Ga5N4P in Imm2; GGA-PBEsol; atomic volume 12.8 Å^3/atom
TaNaN2 in I-42d; SCAN; atomic volume 15.4 Å^3/atom
Hg5S4Se in R3m; revPBE0; atomic volume 27.1 Å^3/atom
GeBi4Te7 in P-3m1, -2.4% uniaxial strain along [11-20]; rVV10; atomic volume 34.5 Å^3/atom